Computed values

When PbSr4O5 in I4 is calculated with HSE06, the calculated E_gap is 3.7 eV.
We ran HSE06 on CSi5 in R32 ((0001)-plane biaxial strain: -1%) and found that its calculated E_gap is 0.8 eV.